When CaMo2Si2C in P4/mmm is calculated with DFT (r2SCAN), the mean Bader basin volume (Ca) is 13.0 Å³, the mean Bader basin volume (Mo) is 15.5 Å³, the mean Bader basin volume (Si) is 19.8 Å³ and the mean Bader basin volume (C) is 11.7 Å³.